Computed values

Calculations on Zr2CS MAX phase (space group P63/mmc) with DFT (PBE) (remark: doubtful: it includes the strain energy of another functional's geometry) yield a formation energy from the elements of -1.45 eV atom⁻¹.
With DFT (PBEsol), we obtain for trigonal scandium gallium aluminum arsenide ScGa3Al2As6 (space group P3m1, No. 156) a formation energy from the elements of -0.41 eV atom⁻¹.
Calculations on tetragonal Lu-Co-Ga compound Lu2CoGa8 (space group P4/mmm, No. 123) with DFT (PBE) yield a formation energy from the elements of -0.45 eV atom⁻¹.
Calculations on tetragonal tin zinc hydride Sn2ZnH6 (space group I4/mmm, No. 139) with WC (remark: doubtful: it includes the strain energy of another functional's geometry) yield a formation energy from the elements of 0.33 eV atom⁻¹.